DFT results

| compound | symmetry | case | functional | remark | result |
|---|---|---|---|---|---|
| Na<sub>2</sub>ZnSiSe<sub>4</sub> | I-4 | at p = 2 GPa | HSE | - | lattice constant a 6.622 Å; lattice constant c 8.835 Å; density 3.903 g/cm³; mean distance to the nearest neighbour 2.435 Å; shortest distance from Na to its first shell of neighbours 2.782 Å; longest distance from Na to its first shell of neighbours 2.973 Å |
| CuCdHgGaS<sub>4</sub> | I-4 | - | optB88-vdW | doubtful: it includes the strain energy of another functional's geometry | energy of formation -0.6 eV/atom |
| Ta<sub>3</sub>Pd<sub>2</sub> | I4/mmm | - | PET-OMAD-S (machine-learned potential) | - | energy of formation -0.3 eV/atom |
| Fe4Ni3Pt2 | Imm2 | - | r²SCAN | - | volume 12 Å³/atom |